First-principles data

Al2AsSb (No. 160), +1% uniaxial strain along [11-20], other dimensions held
functional: PET-MAD-S 1.6 (machine-learned potential)
energy relative to the unstrained structure: 0.886 meV per atom
uniaxial stress (tension positive): 1.050 GPa

Al4Ca2SeS7 (No. 6)
functional: DFT-r2SCAN
ρ: 2.595 g/cm^3
avg. NN distance rNN: 2.366 angstrom
lattice parameter a: 5.932 angstrom
b-axis length: 10.22 angstrom
c lattice constant: 5.974 angstrom
conventional unit-cell parameter β: 119.8 °

AgZnPO4 (I-4)
functional: DFT-r2SCAN
average electron effective mass: 0.44 m_0

NiAs-type ScTe
functional: DFT-r2SCAN
lattice parameter a: 4.142 angstrom
c lattice constant: 6.909 angstrom
ρ: 5.583 g/cm^3
avg. NN distance rNN: 2.950 angstrom
expt.: a = 4.13, c = 6.749 Å (NiAs type), density 5.65 g/cm³ (hexagonal, 298 K)

SnPdPt2 (No. 47), on the lattice of Pt2PdAl
functional: DFT-HSE06
calculated VBM–CBM gap: 0.00 eV

ilmenite-type ZnSiO3 (No. 148)
functional: r2SCAN+D3(BJ)
lowest ω_opt(Γ) (< 0 if imaginary): 151.9 cm-1
mean electronic dielectric constant ε∞: 3.527
orientationally averaged refractive index in the long-wavelength limit: 1.878
ne − no: 0.023
expt.: ZnSiO3 (amorphous): refractive index 1.65 (at 589 nm)

CoZnSi (P21/m)
functional: DFT-PBEsol
remark: without LO-TO splitting
ω_max(Γ): 456 cm-1

SnZnBr6 (No. 148)
functional: DFT-PBEsol
ΔEf: -0.78 eV atom⁻¹

Al2GaIn3N6 (No. 156)
functional: DD-r2SCANH
calculated VBM–CBM gap: 1.97 eV

InSbO4 (F-43m)
functional: DFT-PBEsol
remark: without LO-TO splitting
ω_max(Γ): 929 cm-1

MgNi2O3 (C2/m)
functional: optPBE-vdW
remark: doubtful
orientationally averaged effective hole mass (harmonic average): 1.575 m_0

YCaKF6 (No. 174)
functional: HISS
B0: 79 GPa

LiO8 (No. 8), at 3 GPa
functional: DFT-PBEsol
average volume per atom: 9.6 A^3/atom

In2B5N6P (R3m), on the lattice of Ga2B5N6P
functional: DFT-r2SCAN
avg. NN distance rNN: 1.598 angstrom
average In-site bond length (4 nearest neighbors): 1.992 angstrom

AgNiBa2As2 (No. 187)
functional: PET-OMat-S (machine-learned potential)
elastic modulus C44: 24.21 GPa
Poisson's ratio (Voigt–Reuss–Hill average): 0.295
longitudinal sound speed in the polycrystalline material: 3.654 km/s
transverse acoustic velocity vT in polycrystalline form: 1.971 km/s
Debye temperature (elastic): 219.2 K

Pt5Ba (No. 191)
functional: DFT-r2SCAN
bulk resistivity at room temperature: 19.2 uOhm cm